## the reaction CH3OH* → CH2OH* + H* on Ru(0001) precovered with 1.3 dmbd per nm², 1.59 nm² cell, dmbd: 2,3-dimethylbutadiene
rev-vdW-DF2 results
length of the breaking C-H bond in the transition state: 1.48 angstrom
absolute value of the transition-state imaginary frequency, frozen slab: 958 cm^-1
transition-state net Bader charge of the adsorbate: -0.17 e
ΔZPE‡ (forward): -0.17 eV